DFT results

r²SCAN predicts that tetragonal Y$_{5}$Ru$_{4}$Pd in P4/mmm, no. 123 has a reflectivity at 450 nm of 40 %, a reflectivity at 550 nm of 43 %, a reflectivity at 633 nm of 54 % and a reflectivity at 650 nm of 55 %.
HSE06 gives cubic Ba$_{2}$BiPaO$_{6}$ in Fm$\bar{3}$m, no. 225 a theoretical E$_{g}$^dir of 3.77 eV, a theoretical fundamental gap including spin–orbit effects of 3.24 eV and a theoretical minimum direct band gap with spin-orbit coupling of 3.54 eV.
r2SCAN+rVV10 predicts that orthorhombic Fr$_{3}$MoS$_{4}$ in Pmmn, no. 59 has a magnetic moment per atom of 0.12 μB per atom.
r2SCAN shifted to the HSE06 gap gives orthorhombic Rb$_{2}$NpF$_{6}$ in Cmcm, no. 63 a zero-frequency electronic refractive index of 1.51, a high-frequency dielectric constant of 2.29, an index of refraction at 589 nm of 1.52, a Δn(λ → ∞) of 0.030, a Δn at 589 nm of 0.032 and an Abbe number (ν$_{d}$) of 74.
r2SCAN+rVV10 shifted to the HSE06 gap gives triclinic C$_{14}$H$_{20}$Cl$_{4}$N$_{2}$O$_{4}$U in P$\bar{1}$, no. 2 an E$_{onset}$ (direct absorption, α = 1/μm) of 4.24 eV, a theoretical absorption threshold measured from the band-gap energy of 0.21 eV, an E$_{onset}$ (direct absorption, α = 10/μm) of 4.89 eV, a direct absorption coefficient at 589 nm of 0.00 per μm and an ideal solar cell efficiency for a 0.5 μm thick absorber with direct absorption only of 0.0 %.
r2SCAN+rVV10 shifted to the HSE06 gap gives rhombohedral Mg$_{3}$ZnBr$_{8}$ in R$\bar{3}$m, no. 166 a zero-frequency electronic refractive index of 1.87, a high-frequency dielectric constant of 3.51, an index of refraction at 589 nm of 1.91, a Δn(λ → ∞) of 0.032, a Δn at 589 nm of 0.035 and an Abbe number (ν$_{d}$) of 36.
r²SCAN predicts that Sc2Hf3TaN6 in C2/m has a reflectivity at 450 nm of 71 %, a reflectivity at 550 nm of 86 %, a reflectivity at 633 nm of 89 % and a reflectivity at 650 nm of 89 %.
r²SCAN predicts that Ti4Pd3Au2 in C2/m has an ω$_{p}$ of 2.59 eV, a root-mean-square Fermi velocity of 2.53 ×10⁵ m/s, a ρ$_{0}$ × λ of 20.9 ×10⁻¹⁶ Ω m², a plasma frequency along the direction where it is lowest of 2.36 eV, an ω$_{p}$,max of 2.77 eV and a product of bulk resistivity and mean free path (ρ$_{0λ}$) along the optimal axis of 18.1 ×10⁻¹⁶ Ω m².
r²SCAN gives tetragonal AgMgSe$_{2}$ in P4/mmm, no. 123 an unscreened intraband plasma energy of 4.83 eV, a position of the lowest plasmon resonance of 2.45 eV, an optical transparency window width ΔE above the plasmon of 0.00 eV, a quasi-static Q$_{LSPR}$ (−ε$_{1}$/ε$_{2}$) at 633 nm of 0.26, a percentage of solar radiation absorbed by an opaque slab of 47 % and a light transmittance τ$_{v}$ of a 10 nm layer of 75 %.
r²SCAN gives monoclinic Ta$_{3}$Mo$_{8}$ in C2/m, no. 12 a shortest Mo–Mo distance of 2.67 Å and a Ta–Mo nearest-neighbor distance of 2.75 Å.
r²SCAN predicts that SrCaMg30O32 in P4/mmm has an E$_{form}$ of -2.92 eV/atom.
r²SCAN gives NNiPtSr₂ in P4/mmm an Im ε$_{inter}$ at ħω = 3 eV of 10 and an Im ε$_{inter}$ at ħω = 5 eV of 3.7.
r2SCAN+rVV10 shifted to the HSE06 gap predicts that C10H15CuN3O4 in P-1 has an E$_{onset}$ (direct absorption, α = 1/μm) of 3.69 eV, a theoretical absorption threshold measured from the band-gap energy of 0.35 eV, an E$_{onset}$ (direct absorption, α = 10/μm) of 4.37 eV, a direct absorption coefficient at 589 nm of 0.00 per μm and an ideal solar cell efficiency for a 0.5 μm thick absorber with direct absorption only of 0.5 %.
r2SCAN + spin-orbit coupling gives trigonal MnThI$_{6}$ in P$\bar{3}$1m, no. 162 an anisotropy constant K of 0.013 MJ/m³ and an E$_{MAE}$ of 0.028 meV per magnetic atom.
r2SCAN+rVV10 gives K2Mg3SiAs4 in C222 a CBM effective mass of 0.46 m_0.
r²SCAN predicts that ScAu4Si2 in Cmmm has a per-atom electron population of the occupied Sc(3d) states of 1.8, a Sc 3d-band center vs. E$_{F}$ (occupied states) of -2.30 eV, a per-atom electron population of the occupied Au(5d) states of 9.6, an Au 5d-band center vs. E$_{F}$ (occupied states) of -5.32 eV, a per-atom electron population of the occupied Si(3p) states of 3.2 and a Si 3p-band center vs. E$_{F}$ (occupied states) of -4.69 eV.